| Compound | Symmetry | Method | Remark | ΔE_mix vs. P63/mmc Nb2CuAl3 and P63/mmc Mo2CuAl3 [meV per atom] |
|---|---|---|---|---|
| NbMo3Cu2Al6 | No. 156 | OFR2 | doubtful: it includes the strain energy of another functional's geometry | -6.926 |
| Nb3MoCu2Al6 | P3m1 | OFR2 | doubtful: it includes the strain energy of another functional's geometry | -10.67 |